{"compound": "rutile GeO₂", "system": "cadmium-on-germanium substitution (Cd_{Ge}), charge 0, spin 1, about D2h symmetry, nucleus: O with 2 Ge at 1.84 to 1.87 Å and 1 Cd at 2.06 Å, 2.06 Å from the atom with the most spin, mean of 4 alike", "method": "DD-PBE0 on HSE06 geometries", "isotropic ¹⁷O hyperfine coupling a [MHz]": -22.1, "axial ¹⁷O hyperfine coupling b (A∥ = a + 2b) [MHz]": -21.7, "quadrupole coupling eQVzz/h of ¹⁷O [MHz]": 9.29, "net spin on the atom (in its Voronoi cell) [electrons]": 0.250}
{"compound": "adsorbate-free Mo(110)", "system": "band of the W-F stretch of F bonded to W (one mode per cell) at the reacting site before the step WF4* → WF3* + F* (earlier: WF6 dissociates at its bond to F, then the fragment gives F to the face), 1.1 nm² cell", "method": "r²SCAN+rVV10", "mean length of the stretching bonds [Å]": 1.857, "Cartesian force constant between the bond's two atoms (along the bond) [eV/Å²]": 25.5}
{"compound": "NH₂/NH-terminated β-Si₃N₄(0001) (6.0 NH₂ nm⁻², 6.0 NH nm⁻²)", "system": "band of the N-H stretch of weakly hydrogen-bonded NH bonded to Ru and Si (one mode per cell) at the reacting site after the step N-H* + Ru(EtCp)(dmpd) → N-Ru(EtCp)* + Hdmpd (dmpd = 2,4-dimethylpentadienyl), 1.5 nm² cell", "method": "GGA-PBEsol", "remark": "the product may have lower forms", "mean length of the stretching bonds [Å]": 1.023}
{"compound": "monoclinic HfO₂", "system": "pair made of a tin-on-hafnium substitution and a zirconium-on-hafnium substitution (Sn_{Hf}–Zr_{Hf}), charge 0", "method": "r2SCAN meta-GGA", "Bader charge of O (one atom 4.0 Å from the defect's centre) [e]": -1.34, "Bader charge of O (one atom 4.1 Å from the defect's centre) [e]": -1.35, "Bader charge of Hf (one atom 4.6 Å from the defect's centre) [e]": 2.65}
{"compound": "non-crystalline In-Ga oxide of metal composition In:Ga = 1:2", "system": "H atom (of a hydroxyl; nearest O at 0.994 and 1.71 Å; its O has Ga at 2.02 Å (which has 6 O), In at 2.26 Å (5 O), In at 2.35 Å (7 O)) at interstitial H (charge -1; as a hydroxyl; nearest metals Ga at 2.3 Å, Ga at 2.5 Å, In at 2.5 Å, Ga at 2.9 Å and In at 3.0 Å)", "method": "LAK on r²SCAN geometries", "remark": "such values missed their lab check, which had only other elements; a learned potential made the glass; metals trap two of the electrons, and in HSE06 such forms are almost never as stable as charge +1; includes a lasting rearrangement of the glass", "quadrupole coupling C_Q of ²H [MHz]": 0.204, "field-gradient asymmetry η": 0.08}
{"compound": "AlBr₂Cl on aluminum-terminated D0₂₃-structured ZrAl₃(110)", "method": "RPBE//rev-vdW-DF2", "remark": "the same calculation in rev-vdW-DF2 missed its lab check", "adsorption energy (negative if bound) [eV]": -1.43, "formation energy (against Al(s), HBr(g), HCl(g) and H2(g)) [eV]": -4.33}
{"compound": "amorphous InGaZnO₄ with 6.9 OH/nm²", "system": "band of the rock of CH2 bonded to C and N (mixed with the rock of CH3 bonded to C; the lower in wavenumber of 2 such; 2 modes per cell) at the reacting site before the step O-H* + O-SiH2(NEt2)* → (O)2SiH2* + HNEt2 (earlier: SiH2(NEt2)2 binds at O-H and loses NEt2 as HNEt2), 1.2 nm² cell", "method": "r²SCAN+rVV10", "remark": "not checked against measurements; one small patch, and a learned potential made the glass", "infrared intensity (per cell, field normal to the surface) [km/mol]": 4.6}
{"compound": "the gas-phase abstraction Rh(MeCp)(chd) + O → Rh(cyclo[CH2CHCHCHCHCH])(MeCp) + OH", "system": "chd: 1,3-cyclohexadiene", "method": "ωB97M-V//ωB97X-D3(BJ)", "remark": "this method missed its lab check on activation energies; the saddle lies below the separated products", "activation enthalpy at 298 K (from separated reactants, triplet path) [kJ/mol]": -140.8}
{"compound": "non-crystalline Ga-Zn oxide of metal composition Ga:Zn = 1:5", "system": "Ga atom (bonded to 4 O; 3.35 Å from the defect) at interstitial H (charge -1; as H on metal; nearest metals Zn at 1.6 Å, Zn at 1.7 Å, Ga at 3.3 Å, Zn at 3.4 Å and Zn at 3.5 Å)", "method": "LAK on r²SCAN geometries", "remark": "such values missed their lab check; a learned potential made the glass; usually not the lowest form at this charge; includes a lasting rearrangement of the glass", "quadrupole coupling C_Q of ⁷¹Ga [MHz]": 6.7}
{"compound": "beta-Ga₂O₃", "system": "pair made of a hafnium-on-gallium substitution and a lithium-on-gallium substitution (Hf_{Ga}–Li_{Ga}), charge 0, spin 1/2, on the Ga site with 6 O at a mean 2.00 Å and the Ga site with 6 O at a mean 2.00 Å, about C1 symmetry, nucleus: O with 2 Ga at 1.90 to 2.06 Å and 1 Li at 2.13 Å, with the most spin", "method": "HSE06 hybrid DFT", "principal ¹⁷O hyperfine value (smallest in size) [MHz]": 80.0, "principal ¹⁷O hyperfine value (middle in size) [MHz]": 82.8, "principal ¹⁷O hyperfine value (largest in size) [MHz]": -315, "core-polarization part of the isotropic ¹⁷O hyperfine coupling [MHz]": 112}
{"compound": "OH-terminated α-cristobalite SiO₂(101) bearing 4.9 single Si–OH groups per square nanometer", "system": "O atom (in C4H12NO3Si; bonded to 2 O; accepting an H bond from O) of the adsorbed product of the step O-SiH2(NEt2)* + O3 → O-SiH2(NEtCHMe-OOOH)* (earlier: SiH2(NEt2)2 binds at O-H and loses NEt2 as HNEt2), coverage 0.61 per nm²", "method": "r²SCAN+rVV10", "remark": "the product may have lower forms", "shortest bond length O-O [Å]": 1.43, "longest bond length O-O [Å]": 1.45, "hydrogen-bond length from H to its acceptor (accepted from O) [Å]": 1.87, "height above the adsorbate-free surface's top heavy atom [Å]": 2.0}
{"compound": "amorphous Al₂O₃ with 7.2 OH groups/nm²", "system": "surface O atom (bonded to 3 Al; accepting an H bond from O; 2.9 Å below the adsorbate-free surface's top heavy atom) beside the adsorbed product of the step O-H* + Si2Cl6 → O-Si(SiCl3)Cl2* + HCl (SiCl3 = trichlorosilyl), coverage 0.90 per nm²", "method": "r²SCAN+rVV10", "remark": "one small patch, and a learned potential made the glass; the surface is metastable, as it has a lower form; the product may have lower forms", "shortest bond length O-Al [Å]": 1.79, "longest bond length O-Al [Å]": 1.96, "hydrogen-bond length from H to its acceptor (accepted from O) [Å]": 1.54}
{"compound": "Si substituting for Sc at the coincidence interface of Al3Sc(111) with Si-terminated 3C-SiC(111)", "system": "one solute atom per 1.16 nm², matched at 4:13 surface cells, rotated by 13.9°, SiC strained by 4.1% and 4.1%", "method": "GGA-PBEsol", "remark": "the same calculation in r2SCAN missed its lab check; an idealized interface, with no sites tried inside the SiC; the conductor would break within itself first", "Rice-Wang change in the work of separation per solute atom (negative if embrittling) (solute on the Al3Sc fracture surface) [eV]": 0.70}
{"compound": "wurtzite AlN", "system": "pair made of a scandium-on-aluminum substitution and a nitrogen interstitial (Sc_{Al}–Nᵢ), charge 0, spin 1/2, about Cs symmetry, nucleus: Al with 4 N at 1.81 to 1.87 Å, 1.81 Å from the atom with the most spin, mean of 2 alike", "method": "PBEsol on HSE06 geometries", "remark": "the isotropic part lacks core polarization", "isotropic ²⁷Al hyperfine coupling a [MHz]": 46.7, "axial ²⁷Al hyperfine coupling b (A∥ = a + 2b) [MHz]": 6.27}
{"compound": "zinc-blende GaAs", "space_group": "F-43m", "system": "Na on Ga's site, charge -1, spin 1/2, about C3v symmetry, nucleus: Ga with 4 As at 2.41 to 2.47 Å, 6.71 Å from the atom with the most spin, mean of 3 alike", "method": "r²SCAN on HSE06 geometries", "remark": "the isotropic part lacks core polarization; in a test radical the isotropic part was over 25% off the all-electron value", "isotropic ⁶⁹Ga hyperfine coupling a [MHz]": 1.49, "axial ⁶⁹Ga hyperfine coupling b (A∥ = a + 2b) [MHz]": 1.70}
{"compound": "gas-phase ion-pair formation e⁻ + Cr(C2Me2)(CO)4 → Cr(C2Me2)(CO)3⁻ + CO⁺ + e⁻", "system": "C2Me2: 2-butyne", "method": "B2GP-PLYP-D3(BJ)//ωB97X-D3(BJ)", "remark": "not checked against measurements; spin-contaminated", "thermochemical threshold energy at 0 K [eV]": 14.65}
{"compound": "gaseous As(OH)(OiPr)2", "system": "name: hydroxydiisopropoxyarsine", "method": "binary-encounter-Bethe (BEB) theory on Hartree-Fock orbitals with an ωB97M-V threshold", "remark": "not checked against measurements", "electron energy at the peak of the ionization cross section [eV]": 82}
{"compound": "aqueous-phase reaction of F⁻ with SiH(SiH₃)₂-SiH₃ (Si cluster model) that breaks the Si-Si bond", "system": "1 further explicit water, etchant at 1 mol/L, associative path", "method": "ωB97M-V/C-PCM//B3LYP-D4", "remark": "this method missed its lab check; the change with temperature is unreliable; with so few waters the barrier may be far off", "log10 of the Eyring rate per bond in s⁻¹ (80 °C, 1 mol/L of etchant)": 1.4}
{"compound": "a-Ta₂O₅", "system": "reaction Ta-O + H2S → Ta-SH + H-O of one molecule with one Ta-O bond, at one 1.9 Å bond picked as typical, with the attacked Ta bonded to 6 O, and the leaving O to 2 Ta at an angle of 141° to the bond", "method": "PBE0-D3(BJ) on r²SCAN+rVV10 geometries", "remark": "a learned potential made the glass; the attacked bond doesn't fully break", "calculated gap of the cell at Γ (at the transition state) [eV]": 5.18, "calculated gap of the cell at Γ (in the product) [eV]": 4.59}
{"compound": "Co(CO)₄/Si-terminated CoSi₂(111) with an Cl precoverage of 8.1 nm⁻²", "system": "1.12 nm² cell", "method": "RPBE//rev-vdW-DF2", "remark": "the same calculation in rev-vdW-DF2 missed its lab check on clean surfaces; the surface itself rearranges", "adsorption energy (negative if bound) [eV]": 0.17}
{"compound": "cation-codoped polar orthorhombic Hf₀.₅Zr₀.₅O₂ containing Mg (6.25% of cation sites) and W (6.25% of cation sites)", "system": "stress-free, one quasi-random Hf14Zr14Mg2W2O64 cell", "method": "r²SCAN+rVV10", "effective coordination number of W": 6.3, "mean bond length of W [Å]": 1.969, "effective coordination number of O": 3.3, "mean bond length of O [Å]": 2.114}
{"compound": "product complex of the gas-phase silylation TaH3Cp2 + SiH4 → TaH3(SiH3)Cp + CpH", "system": "singlet", "method": "ωB97X-D3(BJ)", "H-C distance (bond that the reaction forms) [Å]": 1.10, "H-C Mayer bond order (bond that the reaction forms)": 0.94}
{"compound": "the gas-phase ligand exchange TiH3Br + AlH3 → TiH4 + AlH2Br", "method": "collision-limit rate theory on PBE0-D3(BJ)//ωB97X-D3(BJ)", "remark": "not checked against measurements; no saddle was found, and the real rate may be far lower; the pair may be trapped as a complex", "log10 of an upper bound on the rate constant in cm³ molecule⁻¹ s⁻¹ (100 °C, high-pressure limit)": -16.7, "log10 of an upper bound on the rate constant in cm³ molecule⁻¹ s⁻¹ (200 °C, high-pressure limit)": -15.1, "log10 of an upper bound on the rate constant in cm³ molecule⁻¹ s⁻¹ (300 °C, high-pressure limit)": -14.1, "log10 of an upper bound on the rate constant in cm³ molecule⁻¹ s⁻¹ (400 °C, high-pressure limit)": -13.4}
{"compound": "clean NiSi(010) slab (Miller indices referred to the Pnma cell with b shortest)", "system": "C atom (bonded to 3 H and C; one of 6 alike) of intact adsorbed W(NtBu)2(NMe2)2, coverage 0.44 per nm²", "method": "r²SCAN ΔSCF on r²SCAN+rVV10 geometries", "remark": "not checked against measurements; the thin slab distorts; the surface is metastable, as it has a lower form; partly dissociated, with a bond stretched by over 18%", "initial-state part of the C 1s shift (relative to C bonded to 3 H and C in gaseous W(NtBu)2(NMe2)2, after adding the adsorbate-free surface's work function) [eV]": 1.35}
{"compound": "product complex of the gas-phase ligand exchange MoCp2Cl2 + BH3 → MoHCp2Cl + BH2Cl", "system": "singlet", "method": "ωB97M-V//ωB97X-D3(BJ)", "remark": "not checked against measurements", "enthalpy at 298 K relative to the separated reactants [kJ/mol]": -113.9}
{"compound": "ordered Ga₀.₈₇₅Al₀.₁₂₅As", "space_group": "F-43m, #216", "system": "silicon-on-aluminum substitution (Si_{Al}), an ordered alloy", "method": "r²SCAN with HSE06 band edges + a hydrogenic model with r²SCAN's band mass", "remark": "spin-orbit coupling matters here, and is left out; this method missed its lab check", "transition level above valence band (+1/0) [eV]": 1.48, "transition level below conduction band (+1/0) [eV]": 0.01}
{"compound": "gas-phase formation of Rh(CH₃CH₂O)F₅ and HF from RhF₆ and CH₃CH₂OH by protonolysis", "method": "PW6B95-D3(BJ)//ωB97X-D3(BJ)", "remark": "the same calculation in ωB97M-V missed its lab check on activation energies", "activation enthalpy at 298 K (from separated reactants, quartet path) [kJ/mol]": -47.5}
{"compound": "zinc-blende InP", "space_group": "F-43m, #216", "system": "pair made of an oxygen-on-phosphorus substitution and an interstitial hydrogen atom (O_{P}–Hᵢ), charge +1, spin 1/2, about C3v symmetry, nucleus: In with 4 P at 2.55 to 2.56 Å, 6.19 Å from the atom with the most spin, mean of 3 alike", "method": "HSE06 hybrid DFT", "remark": "this charge is never the stable one; the isotropic part lacks core polarization", "isotropic ¹¹⁵In hyperfine coupling a [MHz]": 93.0, "axial ¹¹⁵In hyperfine coupling b (A∥ = a + 2b) [MHz]": 6.50}
{"compound": "RuF₅(ads) → RuF₄(ads) + F(ads) on Al-terminated RuAl(100), CH₃CH(CH₂)CH₃-precovered at 2.8 nm⁻²", "system": "1.07 nm² cell", "method": "harmonic transition-state theory on rev-vdW-DF2", "remark": "this method missed its lab check on clean surfaces' barriers; it may split as it lands; may be too fast, as any rise to the separated fragments isn't counted", "log10 of the forward rate constant in s⁻¹ (200 °C)": 6.3, "log10 of the forward rate constant in s⁻¹ (300 °C)": 7.6, "log10 of the forward rate constant in s⁻¹ (400 °C)": 8.5}
{"compound": "Si₃H₈ adsorbed on Ru/Si-terminated CsCl-type RuSi(110) precovered with 14.4 Si per nm²", "system": "0.97 nm² cell", "method": "rev-vdW-DF2", "net Bader charge on the adsorbate [e]": -0.05, "work function change on adsorption [eV]": 0.03, "highest harmonic wavenumber of the adsorbate [cm-1]": 2149}
{"compound": "amorphous SiOCN with 11 at.% H (Si₄₀O₄₀N₁₈C₁₀H₁₄ model)", "system": "reaction Si-N + H2S → Si-SH + H-N of one molecule with one Si-N bond, at one 1.75 Å bond picked for a low product, with the attacked Si bonded to 2 O and 2 N, and the leaving N to 3 Si at angles of 125° and 126° to the bond", "method": "PBE0-D3(BJ) on r²SCAN+rVV10 geometries", "remark": "the glass is a bond-switching model", "calculated gap of the cell at Γ (before the molecule comes) [eV]": 6.04, "calculated gap of the cell at Γ (with the molecule beside it, before it reacts) [eV]": 6.03, "calculated gap of the cell at Γ (at the transition state) [eV]": 5.36, "calculated gap of the cell at Γ (in the product) [eV]": 6.12}
{"compound": "the gas-phase abstraction Hf(CH3O)4 + NH2 → Hf(CH3O)3(HCHO) + NH3", "method": "ωB97X-D3(BJ)", "C-H distance (reacting bond in the first reactant) [Å]": 1.10, "C-H Mayer bond order (reacting bond in the first reactant)": 0.98, "Hirshfeld charge on the Hf in the first reactant [e]": 0.88, "Hirshfeld charge on the C at the reaction site in the first reactant [e]": -0.03}